Calculated properties

We ran PBE on the neutral B vacancy (V_B) in zinc-blende BP (F-43m, cubic) (B-rich case, periodic cell with 54 atoms) (remark: doubtful) and found that its E_f is 3.62 eV. We ran PBEsol on the neutral Zn vacancy (V_Zn) (6-fold site) in tetragonal Zn2TiO4 (28-atom simulation cell, with respect to the elemental phases) and found that its E_f is 5.16 eV.